DFT results

Crystal  Symmetry  System  Functional  Result
trigonal Fe-Ir-Ni compound Fe3Ir2Ni5  No. 156  +1.5% uniaxial strain parallel to [0001]  DFT (PBEsol)  unit-cell parameter a 2.566 Å; c lattice constant 20.46 Å; calculated density 12.03 g/cm3; mean nearest-neighbour distance 2.491 Å; smallest first-neighbour distance of nickel 2.453 Å; distance from Ni to its farthest first-shell neighbor 2.588 Å
WMoS3Se  -  sheet, -2% uniaxial strain in its plane, at right angles to a shortest lattice vector  HSE06 hybrid DFT  unit-cell parameter a 3.201 Å; cell parameter along the b axis 5.406 Å; mean nearest-neighbour distance 2.396 Å; out-of-plane distance between the outermost atoms 3.272 Å; smallest first-neighbour distance of tungsten 2.374 Å; distance from W to its farthest first-shell neighbor 2.501 Å
Pb4CdS2Te3  Cm  -  r2SCAN meta-GGA  unit-cell parameter a 14.98 Å; cell parameter along the b axis 4.341 Å; c lattice constant 10.64 Å; calculated density 7.490 g/cm3; mean nearest-neighbour distance 2.896 Å; lattice angle β of the conventional cell 117.2 °
monoclinic CsAgS3 (cesium silver sulfide)  No. 15  ε_biax = +1% in the (001) plane  HSE06 hybrid DFT  unit-cell parameter a 6.284 Å; cell parameter along the b axis 13.91 Å; c lattice constant 7.667 Å; calculated density 3.587 g/cm3; mean nearest-neighbour distance 2.426 Å; smallest first-neighbour distance of silver 2.369 Å